## NbAu [Cmme], (111) surface, terminated by Au over Nb
DFT (r2SCAN) results
γ_surf: 1.78 J m⁻²

## Al₃TiN₄ [Pm3̄m], (110) surface, terminated by half a layer of Al₂N₂ over AlTiN₂
DFT (r2SCAN) results
γ_surf: 2.12 J m⁻²

## La4Cu6MnS10 [P-1], (1-13) surface, ending in half a plane of S over half a plane of S and La
DFT (r2SCAN) results
γ_surf: 0.70 J m⁻²

## antiperovskite Sr₃SnO, (100) surface, terminated by half a layer of Sr₂O over SrSn
r2SCAN+rVV10 results
γ_surf: 0.97 J m⁻²

## LaIr2B2 [Fddd], (001) surface, ending in Ir over LaB2
DFT (r2SCAN) results
γ_surf: 1.95 J m⁻²

## Ba₃Mg₂Sb₄ [C2/m], (010) surface, terminated by Ba₃Mg₂Sb₄ over Ba₃Mg₂Sb₄
r2SCAN+rVV10 results
γ_surf: 0.78 J m⁻²

## Pt3Si [Pnma], (010) surface, ending in Pt over PtSi
DFT (r2SCAN) results
γ_surf: 1.66 J m⁻²

## NbS (niobium(II) sulfide) [P6̄m2], (0001) surface, terminated by half a layer of S over Nb
DFT (r2SCAN) results
γ_surf: 1.07 J m⁻²